Calculated properties

DFT (r2SCAN) predicts that Ti at the Σ19 (331) symmetric tilt boundary about the [1-10] axis in fcc Cu (on a Cu site at a distance of 2.3 Å from the grain boundary plane, 1 solute atom per 1.11 nm² of boundary) (remark: this method missed its lab check) has an E_seg relative to a substitutional site in bulk Cu (negative if bound) of -0.36 eV.